DFT results

r2SCAN+D3(BJ) predicts that TiCdLiNaO4 (space group I-4, tetragonal) (remark: doubtful: the cell and its end members may not have kept one structure) has an energy of mixing from Na2CdTiO4 and Li2CdTiO4 in the I-4 structure of -4.936 meV/atom.